Computed values

Ti4NiGa3 (Pmm2) / r2SCAN meta-GGA / ρ × λ (worst axis) 64.7 ×10⁻¹⁶ Ω m² / spin polarization of the current 10 %
IrAg2Zn8 (Immm) / r2SCAN meta-GGA / ρ × λ (worst axis) 20.8 ×10⁻¹⁶ Ω m²
CoMn2Se4 (C2/m) / r2SCAN meta-GGA / ρ × λ (worst axis) 27.6 ×10⁻¹⁶ Ω m² / spin polarization of the current 100 %
CaRh6Sn6 (Immm) / r2SCAN meta-GGA / ρ × λ (worst axis) 84.0 ×10⁻¹⁶ Ω m²
Ba2Au3GaGe4 (P-4m2) / r2SCAN meta-GGA / ρ × λ (worst axis) 52.7 ×10⁻¹⁶ Ω m²
Rh5Ir2Pt (I4/mmm) / r2SCAN meta-GGA / ρ × λ (worst axis) 5.53 ×10⁻¹⁶ Ω m²
ScTi (Pbcm) / r2SCAN meta-GGA / ρ × λ (worst axis) 247 ×10⁻¹⁶ Ω m²
Ni4B3 (C2/c) / r2SCAN meta-GGA / ρ × λ (worst axis) 19.4 ×10⁻¹⁶ Ω m²
TiTaTe4 (P-3m1) / r2SCAN+rVV10 / ρ × λ (worst axis) 95.9 ×10⁻¹⁶ Ω m²
Cu3Zn2Al2 (R-3m) / r2SCAN meta-GGA / ρ × λ (worst axis) 9.57 ×10⁻¹⁶ Ω m²
YSc5 (Cm) / r2SCAN meta-GGA / ρ × λ (worst axis) 26.0 ×10⁻¹⁶ Ω m² / spin polarization of the current 22 %
Zr3NiAu2Al3 (P-62m) / r2SCAN meta-GGA / ρ × λ (worst axis) 60.2 ×10⁻¹⁶ Ω m²
Sc6SiBi2 (P-62m) / r2SCAN meta-GGA / ρ × λ (worst axis) 43.2 ×10⁻¹⁶ Ω m² / spin polarization of the current -5 %
La6RhSe3S2 (C2/m) / r2SCAN+rVV10 / ρ × λ (worst axis) 41.5 ×10⁻¹⁶ Ω m²
Mg2Rh2Ga3 (C2/m) / r2SCAN meta-GGA / ρ × λ (worst axis) 25.7 ×10⁻¹⁶ Ω m²
TaTe2 (Pnma) / r2SCAN+rVV10 / ρ × λ (worst axis) 79.2 ×10⁻¹⁶ Ω m²
Fe2Pd8Sn (C2/m) / r2SCAN meta-GGA / ρ × λ (worst axis) 17.5 ×10⁻¹⁶ Ω m² / spin polarization of the current 49 %
MgCrPd14 (P4/mmm) / r2SCAN meta-GGA / ρ × λ (worst axis) 9.63 ×10⁻¹⁶ Ω m² / spin polarization of the current 4 %
La5Si4 (P41212) / r2SCAN meta-GGA / ρ × λ (worst axis) 61.7 ×10⁻¹⁶ Ω m² / spin polarization of the current 20 %
Ti2GaAl2 (P4/m) / r2SCAN meta-GGA / ρ × λ (worst axis) 18.3 ×10⁻¹⁶ Ω m²
SrZn2Ge2 (I4/mmm) / r2SCAN meta-GGA / ρ × λ (worst axis) 41.0 ×10⁻¹⁶ Ω m²
MnNi4Sb (C2/m) / r2SCAN meta-GGA / ρ × λ (worst axis) 26.2 ×10⁻¹⁶ Ω m²
Ag2Zn3 (R-3m) / r2SCAN meta-GGA / ρ × λ (worst axis) 9.82 ×10⁻¹⁶ Ω m²
La6Pd5Pt (Immm) / r2SCAN meta-GGA / ρ × λ (worst axis) 12.6 ×10⁻¹⁶ Ω m²